First-principles data

Crystal & Space group & Method & Shear modulus μ [GPa] & Young's modulus of elasticity [GPa] & measured \\
\hline
CsNi2Si2 & I4/mmm & r2SCAN meta-GGA & 12 & 32 & - \\
Cs8Fe8SnSi15O48 & P1 & r²SCAN+U & 21 & 52 & - \\
H2Si2C2O & P-3m1, no. 164 & r²SCAN+rVV10 & 55 & 131 & - \\
GdBiO3 & Ama2, no. 40 & r2SCAN meta-GGA & 29 & 75 & - \\
RbUO3 & Pm-3m & r2SCAN meta-GGA & 75 & 193 & - \\
Hf2BN & P-6m2 & r2SCAN meta-GGA & 167 & 403 & - \\
K2VMo7S16 & P1, no. 1 & r2SCAN meta-GGA & 20 & 50 & - \\
W2MoN3 & P4/mmm & r2SCAN meta-GGA & 232 & 573 & - \\
BaV10O17 & C2/c & r²SCAN+U & 90 & 230 & - \\
chalcopyrite CuGaS2 & - & r2SCAN meta-GGA & 39 & 103 & - \\
Pt3Ag & R-3m, no. 166 & r2SCAN meta-GGA & 59 & 161 & - \\
NaZr2B5 & R-3m, no. 166 & r²SCAN+rVV10 & 59 & 150 & - \\
Li2La2Ge3 & Cmcm, no. 63 & r2SCAN meta-GGA & 46 & 111 & - \\
TiO2 & C2/m, no. 12 & r²SCAN+U & 65 & 174 & TiO2 (phase not stated): shear modulus = 111 GPa; TiO2 (tetragonal): Young's modulus = 283 GPa \\
ScPt5Bi2 & I4/mmm & r2SCAN meta-GGA & 29 & 72 & - \\
Mg2AlGe2P5 & P21 & r2SCAN meta-GGA & 37 & 96 & - \\
Ba2YO3 & P4/nmm, no. 129 & r²SCAN+rVV10 & 25 & 64 & - \\
CoAl3O6 & Pc, no. 7 & r2SCAN meta-GGA & 165 & 409 & - \\
SrVN2 & P4/nmm & r²SCAN+rVV10 & 50 & 133 & - \\
Cd14SnSe16 & Pma2, no. 28 & r²SCAN+rVV10 & 14 & 38 & - \\
KBiS2 & C2/m, no. 12 & r2SCAN meta-GGA & 20 & 53 & - \\
Ir2TiAl & P4/mmm & r2SCAN meta-GGA & 122 & 314 & - \\
Ba8ScHf3Ta4O24 & P3m1, no. 156 & r2SCAN meta-GGA & 80 & 204 & - \\
Hf12Re5Os4Au5 & C2/m, no. 12 & r2SCAN meta-GGA & 56 & 154 & - \\
FeCo4 & I4/m & r2SCAN meta-GGA & 110 & 279 & - \\
Na2SeS4 & P2_1/c, no. 14 & r²SCAN+rVV10 & 5 & 14 & - \\
ordered In0.3Al0.7Sb & Cm, no. 8 & r²SCAN+rVV10 & 28 & 73 & - \\
NiCo4Te10 & C2/m, no. 12 & r2SCAN meta-GGA & 30 & 79 & - \\
Co3NiBe2Si2 & Pn-3m, no. 224 & r2SCAN meta-GGA & 125 & 314 & - \\
BeGa2SbAsTe & P3m1, no. 156 & r²SCAN+rVV10 & 40 & 98 & - \\
In2Nb4N3 & P-6m2, no. 187 & r2SCAN meta-GGA & 110 & 278 & - \\
Y2Si3 & Cmcm, no. 63 & r2SCAN meta-GGA & 54 & 135 & - \\